We ran DFT (r2SCAN) on CaSc2Se4 [Cmcm] and found that its bulk over shear modulus is 1.86, its longitudinal sound speed is 5.01 km/s, its transverse sound speed is 2.80 km/s, its mean sound speed is 3.12 km/s, its Debye temperature is 323 K and its minimum lattice thermal conductivity is 0.71 W/(m K).
When YAu5Al2 [Immm] is calculated with DFT (r2SCAN), the states at the Fermi level is 0.32 per eV per atom.
We ran DFT (r2SCAN) on IrPZr [Pnma, #62] (remark: metallic, and in good metals electrons carry most of the heat) and found that its bulk over shear modulus is 2.12, its longitudinal sound speed is 5.78 km/s, its transverse sound speed is 3.11 km/s, its mean sound speed is 3.47 km/s, its Debye temperature is 416 K and its minimum lattice thermal conductivity is 1.1 W/(m K).
When Mn2P5O16 [P2/c] is calculated with r2SCAN+U, the formation energy is -2.29 eV/atom.
We ran DFT (r2SCAN) on CdF6NaRb2 [Fm-3m, #225] and found that its interband ε2 (3 eV) is 0.00 and its interband ε2 (5 eV) is 0.00.
When Cu2MnS3 [Cmc2_1, #36] is calculated with DFT (r2SCAN), the volume is 18.2 Å³/atom.
When CoTe4V [Pmn2_1, #31] is calculated with r2SCAN+rVV10, the magnetic moment is 0.16 μB/atom.
When Al3Pd2Sm [P6/mmm, #191] is calculated with DFT (r2SCAN), the resistivity times mean free path along worst axis is 14.3 ×10⁻¹⁶ Ω m².
When C14H16CuN8O10 [P-1, #2] is calculated with hybrid DFT (HSE06), the sizes of the largest moments within atomic spheres (Cu) is 0.75 μB.
We ran DFT (r2SCAN) on BaSn5 [P6/mmm, #191] and found that its mean Bader basin volume (Ba) is 28.9 Å³ and its mean Bader basin volume (Sn) is 30.7 Å³.
We ran DFT (r2SCAN) on KSr2NbO5 [Immm] and found that its mean Bader charge (K) is 0.85 e, its mean Bader charge (Sr) is 1.58 e, its mean Bader charge (Nb) is 2.83 e and its mean Bader charge (O) is -1.37 e.
When BaFN2 [Pmmn, #59] is calculated with hybrid DFT (HSE06), the sizes of the largest moments within atomic spheres (N) is 0.16 μB.
We ran DFT (r2SCAN) on Co4IrTi [F-43m, #216] and found that its elastic constant (C11) is 347 GPa, its elastic constant (C12) is 168 GPa and its elastic constant (C44) is 101 GPa.
We ran DFT (r2SCAN) on AlFe6Zn2 [C2/m, #12] and found that its formation energy is 0.00 eV/atom.
We ran DFT (r2SCAN) on Ru4Rh3Pt2 [C2/m] and found that its elastic constant (C11) is 475 GPa, its elastic constant (C12) is 211 GPa, its elastic constant (C13) is 207 GPa, its elastic constant (C22) is 497 GPa, its elastic constant (C23) is 214 GPa and its elastic constant (C33) is 482 GPa.
We ran DFT (r2SCAN) on AgAu2Zn [Imm2, #44] and found that its absorption of a small sphere in water (400 to 700 nm) is 28 μm²/μm³ and its absorption of a small sphere in water (700 to 1350 nm) is 1.2 μm²/μm³.